DFT results

r2SCAN+rVV10//rev-vdW-DF2 gives the reaction MoF* → Mo* + F* on Mo/Si-terminated tetragonal MoSi2(110) (remark: this method puts whole depositions too far uphill) a reaction energy (each species adsorbed separately) of 0.88 eV.